Simulation summary

Crystal	Case	Functional	Remark	Result
α-cristobalite SiO2(101) surface with a single-silanol density of 4.9 nm⁻²	reaction Ge-O-H* + HfCl4 → Ge-O-HfCl3* + HCl (next cycle's ligand exchange; following O-H* + GeCl4 → O-GeCl3* + HCl and then O-GeCl3* + H2O → O-GeCl2(OH)* + HCl and then O-GeCl2(OH)* + H2O → O-GeCl(OH)2* + HCl and then O-GeCl(OH)2* + H2O → O-Ge(OH)3* + HCl; the grafted Ge is bonded to one O of the surface), 1.63 nm² slab cell	HSE06-D3(BJ)//r2SCAN+rVV10	not checked against measurements	energy of adsorption before reaction, with negative values for bound states -1.50 eV; energy of reaction between isolated reactants and isolated products -0.35 eV; E(separated products, best site found) − E(separated reactants) -0.61 eV; ΔE_rxn from the separated reactants to the adsorbed products, prior to desorption -0.80 eV; desorption energy of the volatile product 0.45 eV
clean Ga-adatom GaN(000-1)-(2×2) surface	reaction GeH4(g) → GeH3* + H* (dissociative adsorption; GeH3 goes to the Ga adatom and H to the N rest atom) at an adatom and the nearest rest atom (bare Ga and bare N), 1.05 nm² slab cell	r2SCAN+rVV10	not checked against measurements	energy of adsorption before reaction, with negative values for bound states -0.53 eV; reaction energy with the separated reactants as the zero of energy, to the product -3.23 eV